{"compound": "AlN", "system": "pair made of a silicon atom occupying an aluminum lattice site and a zirconium atom occupying an aluminum lattice site, most stable configuration of each charge state", "method": "r2SCAN", "remark": "the pair may not be bound; not checked against measurements", "lowest principal value of the elastic dipole tensor for q = +2, EF = E_VBM (positive = expansive) [eV]": 1.8, "middle eigenvalue of the elastic dipole tensor, charge state +2, EF at the valence band maximum (positive for lattice expansion) [eV]": 4.4, "P1 in the +2 charge state for EF = Ev (elastic dipole principal values ordered P1 ≥ P2 ≥ P3, positive for dilatation of the crystal) [eV]": 15.3}
{"compound": "substitutional Ti on the Cu site at the coincidence-site interface of Al-terminated θ-CuAl2(001) and O-terminated α-quartz SiO2(0001)", "system": "area per solute 1.08 nm², supercell with 3:5 surface cells, rotation angle 15°, in-plane strains in SiO2 of 3.5% and -0.4%", "method": "r2SCAN", "remark": "not checked against measurements; an idealized interface, with no sites tried inside the SiO2; the partner has distorted", "solute binding energy at the most stable site relative to a substitutional site in bulk CuAl2, negative if bound [eV]": -1.06}
{"compound": "Ag_3/m-HfO2(-111) with 2.3 terminal OH/nm² and 2.3 bridging OH/nm²", "system": "not reacted with the substrate", "method": "r2SCAN+rVV10", "remark": "this method missed its lab check", "flat-lying to heaped or upright conversion energy [eV]": 0.33}
{"compound": "anatase TiO2", "space_group": "I41/amd", "system": "Co on Ti's site, net spin 3 μB at charge +2 and 2 μB at charge +1, in a metastable form at charge +2", "method": "r2SCAN", "remark": "the same atoms are lower as another defect; such values missed their lab check", "effective vibrational energy ħΩ of the charge +2 state along the +2/+1 configuration coordinate [meV]": 33, "ΔE_rel at q = +1, initial geometry q = +2 [eV]": 0.71, "S (q = +1, from the q = +2 geometry)": 14, "effective vibrational energy ħΩ of the charge +1 state along the +2/+1 configuration coordinate [meV]": 39, "emission FWHM at 0 K for electron capture in charge state +2 [eV]": 0.49}
{"compound": "lead-doped Si3Ge (P-4m2) with [Pb_Ge] = 1.5×10²¹ cm⁻³ (12.5% of that sublattice)", "system": "neutral dopants arranged periodically in an ordered alloy, fixed undoped r2SCAN cell, without spin-orbit interaction", "method": "TASK on r2SCAN geometries", "remark": "the same calculation in HSE06 missed its lab check", "calculated shift in bandgap energy from the undoped to the doped crystal (host-like band edges) [eV]": -0.241}
{"compound": "amorphous indium-zinc oxide (1:3 In:Zn)", "system": "Zn atom (bonded to 5 O; to 4 O without the defect; 3.92 Å from the defect) at an O vacancy with one H 2.4 Å away (charge -1; as H on metal; the missing O was bonded to 1 In and 3 Zn; the metals nearest to the vacant site are In at 1.7 Å, Zn at 1.8 Å, Zn at 2.0 Å, Zn at 2.3 Å and In at 3.3 Å)", "method": "HSE06 on r2SCAN geometries", "remark": "such values missed their lab check; a learned potential made the glass; it may ionize in a larger cell; metals trap two of the electrons, and in HSE06 such forms are almost never as stable as charge +1", "C_Q(⁶⁷Zn) [MHz]": -21.8}
{"compound": "alpha-quartz SiO2", "space_group": "P3221", "system": "B on Si's site next to interstitial Cu, net spin 1 μB at charge -1 and 0 μB at charge -2, in a metastable form at charge -1", "method": "HISS", "remark": "it has rearranged away from the named sites; one charge is never the lowest (negative U); such values missed their lab check", "emission FWHM at 0 K for electron capture in charge state -1 [eV]": 0.55, "full width at half maximum of the emission band at 0 K for hole capture at charge -2 [eV]": 0.53}
{"compound": "tetragonal ZrSiO4", "space_group": "I41/amd, tetragonal", "system": "pair made of an aluminum atom occupying a silicon lattice site and an yttrium atom occupying a zirconium lattice site, charge -1, spin 1/2, about Cs symmetry, nucleus: Si with 4 O at 1.62 to 1.63 Å, 3.41 Å from the atom with the most spin", "method": "DD-PBE0 on HSE06 geometries", "remark": "the isotropic part lacks core polarization", "A_iso(²⁹Si) [MHz]": 0.69, "silicon-29 dipolar hyperfine coupling constant (A∥ − A_iso)/2 [MHz]": -0.31}
{"compound": "F/Zn(0001) (single adatom)", "method": "transition-state theory on RPBE with r2SCAN+rVV10's prefactor", "remark": "the same calculation in r2SCAN+rVV10 missed its lab check on barriers; only a scale, as the barrier is under 3 kT", "hop frequency per pathway in the easiest direction at 100 °C [s⁻¹]": 2.3e+11, "hop frequency per pathway in the easiest direction at 250 °C [s⁻¹]": 5.1e+11, "hop frequency per pathway in the easiest direction at 400 °C [s⁻¹]": 8e+11}
{"compound": "amorphous In-Ga oxide (In:Ga = 1:5)", "system": "O atom (neighbours Ga at 1.83 Å (which has 5 O), Ga at 1.92 Å (5 O), In at 2.16 Å (6 O)), defect-free, quenched sample 4, 1 eV broadening, energy scale calibrated to ZnO's measured peak", "method": "LAK with a full core hole on r2SCAN geometries", "remark": "not checked against measurements; a learned potential made the glass", "oxygen K-edge photoabsorption cross section at peak 1 of 2 [Mb]": 1.28, "X-ray absorption cross-section σ at the 2nd of 2 O K-edge peaks [Mb]": 0.73}
{"compound": "gas-phase reaction Ti(hmds)(OMe)3 → Ti(OMe)3 + hmds", "system": "hmds: bis(trimethylsilyl)amido", "method": "a collision-limit estimate on PBE0-D3(BJ)", "remark": "not checked against measurements", "log10 of an upper bound on the high-pressure rate constant in s⁻¹ at 200 °C": -18.0, "log10 of an upper bound on the high-pressure rate constant in s⁻¹ at 300 °C": -11.1, "log10 of an upper bound on the high-pressure rate constant in s⁻¹ at 400 °C": -6.2}
{"compound": "clean m-ZrO2(-111)", "system": "Ga atom (bonded to 3 C, and to O of the surface) of intact adsorbed GaEt3, areal coverage of 0.75 per square nanometer", "method": "r2SCAN on r2SCAN+rVV10 geometries", "Bader effective charge of gallium in the ground state [e]": 1.36, "final-state partial charge on Ga from Bader analysis, including the charge of the core hole [e]": 1.63, "ΔN_Bader of the adsorbate (core-hole state minus ground state, overestimates charge transfer)": 0.19}
{"compound": "(Y, F) co-substituted perovskite BaTiO3 (1 Y on Ti sites and 1 F on O sites per 8 formula units)", "system": "most stable configuration found, fully relaxed, P1 symmetry, pseudocubic a ≤ b ≤ c", "method": "LDA", "remark": "not checked against measurements", "maximum absolute deviation of the lattice angles α, β, γ from 90° [°]": 0.1}
{"compound": "bare InAs(111)B surface in its (2×2) phase", "system": "reaction Ga(C2H5)3(g) → Ga(C2H5)2* + C2H5* (dissociative adsorption) at two atoms of one trimer (bare As and bare As), surface cell area 1.92 nm²", "method": "r2SCAN+rVV10", "remark": "this method missed its lab check on barriers", "activation energy from the adsorbed state [eV]": 1.38, "transition-state energy relative to the separated reactants [eV]": 0.48, "Ea,overall (largest energy increase from any state to a later one) [eV]": 1.38}
{"compound": "hexagonal NbB2", "space_group": "P6/mmm, hexagonal", "system": "oxygen interstitial defect, lowest-energy site, O coordinated by 2 B, relative to gas-phase O2", "method": "r2SCAN+rVV10 on rescaled r2SCAN geometries", "remark": "not checked against measurements; the real crystal is probably full of vacancies, unlike this ideal one", "dissolution energy neglecting zero-point vibrations [eV]": 1.60, "ΔE_sol (with r2SCAN ZPE correction) [eV]": 1.67}
{"compound": "the second intermediate in the aqueous cleavage of the Si-O bond of Si(OH)3-OSi(CH3)3 (a cluster model of a silylated oxide or low-k film) by water (helped by H3PO4)", "system": "3 further explicit waters, etchant at 1 mol/L, associative path; at this point: adduct", "method": "ωB97M-V/SMD//B3LYP-D4", "Si–O(leaving group) Wiberg bond index": 0.38, "IAO charge on the central Si atom [e]": 1.88, "IAO charge on the leaving O [e]": -0.82}
{"compound": "bare (0001) surface of β-Si3N4", "system": "reaction HfCl4 → HfCl3* + Cl* (dissociative adsorption), surface cell area 1.50 nm²", "method": "rev-vdW-DF2//r2SCAN+rVV10", "remark": "r2SCAN+rVV10 missed its lab check on barriers; a higher saddle may lie on the way; other bonds change too; the saddle covers only a later part of the step; the saddle covers only part of the step", "Ea,rev [eV]": 1.92}
{"compound": "fragmentation of surface-bound Al(CH3CH(CH2)CH3)F into AlF and CH3CH(CH2)CH3 adsorbates on the aluminum-terminated (10-11) facet of Ni2Al3", "method": "r2SCAN+rVV10//rev-vdW-DF2", "remark": "the same calculation in rev-vdW-DF2 missed its lab check", "ETS − EIS, with the adsorbed reactant as initial state [eV]": 0.85}
{"compound": "a-InGaZnO (In:Ga:Zn = 5:1:6)", "system": "In atom (bonded to 5 O and 1 H; to 5 O without the defect; 2.42 Å from the defect) at an O vacancy with one H 2.4 Å away (charge -1; as H on metal; the missing O was bonded to 1 In and 2 Zn; the metals nearest to the vacant site are Zn at 1.5 Å, Zn at 1.6 Å, In at 2.4 Å, Zn at 2.8 Å and Zn at 2.9 Å)", "method": "LAK on r2SCAN geometries", "remark": "such values missed their lab check, which had only other elements; a learned potential made the glass; it may ionize in a larger cell; metals trap two of the electrons, and in HSE06 such forms are almost never as stable as charge +1", "¹¹⁵In quadrupolar coupling constant C_Q [MHz]": -159}
{"compound": "the aqueous conversion of [Ba(HO2)(OH)(H2O)6] (distorted square antiprismatic, singlet, ligand bound by 1 OH, protonated at coordinated O) to [Ba(HO2)(OH)(H2O)4] (capped trigonal prismatic, singlet, ligand bound by 1 O and 1 OH, protonated at coordinated O)", "system": "balanced by liquid water; ligand, in any protonation state: peroxide", "method": "LC-ωPBE-D3(BJ)/SMD//B3LYP-D4 with no outer waters", "remark": "not checked against measurements", "Gibbs energy change under standard-state conditions at 25 °C [kJ mol⁻¹]": -9.5}
{"compound": "AlCl2 on Al/Ir-terminated IrAl(110) with 11.7 preadsorbed F atoms/nm²", "system": "1.02 nm² surface supercell", "method": "rev-vdW-DF2", "remark": "this method missed its lab check on clean surfaces; the surface itself rearranges; an adsorbed state may be short-lived; the layer has a lower arrangement that the search missed; may include a further rebuilding of the surface", "formation energy w.r.t. Al(s) + HCl(g) + H2(g) [eV]": -4.92}
{"compound": "GaP", "system": "pair made of a silicon atom occupying a gallium lattice site and the gallium vacancy, charge +1, spin 3/2, about Cs symmetry, nucleus: P with 4 Ga at 2.36 to 2.37 Å, 6.7 Å from the atom with the most spin, mean of 2 alike", "method": "r2SCAN on HSE06 geometries", "remark": "the ground state is unsure; the isotropic part lacks core polarization", "isotropic hfcc a(³¹P) [MHz]": 15.7, "³¹P anisotropic hyperfine coupling constant b (A∥ = a + 2b) [MHz]": 6.37}
{"compound": "orthorhombic TiSi2", "space_group": "Cmcm, orthorhombic", "system": "dissolved Ga, chemical potentials bounded by the elemental phases or spontaneous vacancy formation, competing compounds not considered", "method": "RPBE on r2SCAN geometries", "remark": "the same calculation in r2SCAN missed its lab check", "equilibrium activation energy for diffusion by the Si vacancy mechanism, relative to its most stable site (Ti-rich limit) [eV]": 0.76, "Si-rich equilibrium activation enthalpy of diffusion via V_Si, with its most stable site as the zero of energy [eV]": 1.45}
{"compound": "Zn- and Mo-codoped o-ZrO2 (Pca2₁), Zn at 6.25% and Mo at 6.25% of the cation sublattice", "system": "σ = 0, one Zr28Zn2Mo2O64 SQS supercell, coherent polarization reversal with polar/spacer layer exchange", "method": "HSE06 on r2SCAN+rVV10 geometries", "calculated band gap (at the transition state) [eV]": 3.2}
{"compound": "near-interface V_As–H defect at Al2O3 on the cation-terminated In0.5Ga0.5As(001) surface", "system": "4.9 Å beneath interface 1 in In0.5Ga0.5As, upper cation-terminated (001) In0.5Ga0.5As–Al2O3 interface", "method": "r2SCAN", "remark": "one site in one model; the same calculation in HSE06 missed its lab check", "energy of the +2/0 transition level relative to the valence-band edge of In0.5Ga0.5As [eV]": 0.02}
{"compound": "SiO2 on Si(001) (model 3)", "system": "Si dangling bond (backed by three Si, a centre of the Pb family) near the interface, 0.9 Å into the Si from interface 1, total charge 0, reaction: Si-F → bare Si + F in a nearby bond", "method": "r2SCAN", "remark": "one path at one site in one model; more than one step, with one saddle converged; a lower spin state wasn't relaxed; not checked against measurements", "forward reaction barrier [eV]": 2.85, "Ea,rev [eV]": 1.13}
{"compound": "elementary step SiH3CH3* → SiH2CH3* + H* on tetragonal MoSi2(112) (Si termination) with (CH3)3CN pre-adsorbed at 2.4 per nm²", "system": "1.65 nm² surface supercell", "method": "harmonic transition-state theory on r2SCAN+rVV10//rev-vdW-DF2", "remark": "the same calculation in rev-vdW-DF2 missed its lab check on clean surfaces' barriers", "log10(kf/s⁻¹) at 200 °C": -1.0, "log10(kf/s⁻¹) at 300 °C": 1.0, "log10(kf/s⁻¹) at 400 °C": 2.4, "log10 of the site-normalized backward rate constant in s⁻¹ at unit coverages, 300 °C": -4.0, "log10 of the reactive sticking coefficient at 300 °C, neglecting site blocking by the layer": -11.7}
{"compound": "ZnO", "system": "lead atom occupying a zinc lattice site, defect charge q = 0, n_def = 1 × 10^20 cm^-3, orientation-averaged", "method": "r2SCAN + T-matrix and Boltzmann transport", "remark": "this method missed its lab check", "lattice contribution to thermal conductivity at room temperature including boundary scattering with Lb = 20 nm [W m-1 K-1]": 9.05, "lattice contribution to thermal conductivity at room temperature including boundary scattering with Lb = 100 nm [W m-1 K-1]": 15.1, "lattice contribution to thermal conductivity at room temperature including boundary scattering with Lb = 1000 nm [W m-1 K-1]": 20.2}
{"compound": "ordered Hf0.5Zr0.5O2", "space_group": "Pc, monoclinic", "system": "pair made of a scandium atom occupying a hafnium lattice site and the oxygen vacancy, O site, 2 Hf + 2 Zr neighbours at a mean 2.19 Å, net moment 1 μB at charge 0 and 0 μB at charge -1, metastable form at charge 0", "method": "HSE06", "mass-weighted lattice relaxation ΔQ between the 0 and -1 charge states [amu^½ Å]": 2.41, "largest shift in atomic position between the relaxed 0 and -1 charge states [Å]": 0.11}
{"compound": "a-InGaZnO (In:Ga:Zn = 4:2:3)", "system": "O atom (neighbours Zn at 2.03 Å (which has 4 O), Zn at 2.09 Å (4 O), In at 2.10 Å (6 O), In at 2.20 Å (6 O)), quenched sample no. 5, free of defects, convolved with a 1 eV broadening function, energies calibrated on the observed peak of ZnO", "method": "r2SCAN with half a core hole", "remark": "such values missed their lab check; a learned potential made the glass", "oxygen K-edge XAS onset (0.25 Mb cross-section threshold) [eV]": 531.68, "center of gravity of the O K-edge absorption from 528 to 548 eV [eV]": 538.49, "O K-edge NEXAFS peak position (1st of 2) [eV]": 533.7, "energy position of oxygen K-edge XANES peak 2 of 2 [eV]": 538.1}
{"compound": "Ge(100)-(2×1) with 0.5 ML OH and 0.5 ML H, one of each per dimer, every OH on the same side of the dimer row", "system": "reaction O-H* + Ta(NMe2)5 → O-Ta(NMe2)4* + HNMe2 (first ligand exchange), surface cell area 1.28 nm²", "method": "HSE06-D3(BJ)//r2SCAN+rVV10", "remark": "r2SCAN+rVV10 missed its lab check on barriers", "activation energy from the adsorbed state [eV]": 0.10, "transition-state energy relative to the separated reactants [eV]": -0.92, "reverse activation barrier measured from the adsorbed final state [eV]": 1.38, "overall energy barrier including desorption (largest rise from any state to a later one) [eV]": 0.87}
{"compound": "hexagonal ZrB2", "space_group": "P6/mmm, hexagonal", "system": "Be_i diffusion", "method": "r2SCAN", "local magnetic moment on Be in the most stable configuration [μ_B]": 0, "defect-induced volume change upon relaxation, lowest-energy state [Å^3]": 16.3, "closest Be-B contact in the lowest-energy structure [Å]": 1.95}